DFT results

Calculations on a neutral H interstitial in CaNiZnP2 (I-4m2) (25-atom cell) with PBEsol yield a largest shift of a host atom of 0.404 Å.
Calculations on the neutral O_i defect in stishovite (silica) (24-site supercell) with PBE yield a largest shift of a host atom of 0.579 Å.
With PBEsol, we obtain for the neutral Cd_i defect in MgCd3O4 (P-43m) (32-site supercell) a largest shift of a host atom of 2.333 Å.
Calculations on a neutral Pd interstitial in Pd (Fm-3m) (27-atom cell) with PBEsol yield a largest shift of a host atom of 0.369 Å.